Crystal & Functional & Areal energy density of the interface [J m-2] \\
\hline
Na deposited on AlGaSb2(110) & r2SCAN & -1.01 \\
Zr deposited on CdTe(110) & r2SCAN & -0.0445 \\
Ag on AlGaAs2(110) & r2SCAN & 0.932 \\
Tm on InAlAs2(110) & r2SCAN & -2.91 \\
ErSi deposited on Si(110) & r2SCAN & 0.963 \\
Rh deposited on Cd2SeTe(001) & r2SCAN & 0.796 \\
Bi deposited on GaP(100) & r2SCAN & 0.806 \\
Sn deposited on InAlP2(001) & r2SCAN & 0.436 \\
WGe2 deposited on SiGe(100) & r2SCAN & 1.23 \\
NiGe on CdSe(000-1) & r2SCAN & 1.15 \\
TiGe2 deposited on CdSe(0001) & r2SCAN & 0.532 \\
Li deposited on In2AsP(001) & r2SCAN & -2.61 \\
Ru on GaSb(110) & r2SCAN & 1.01 \\
Ga deposited on InAs(110) & r2SCAN & 0.535 \\
WSi2 deposited on Si(110), with Te segregation & r2SCAN & 1.81 \\
NiSi2 deposited on GaSb(110) & r2SCAN & 0.977 \\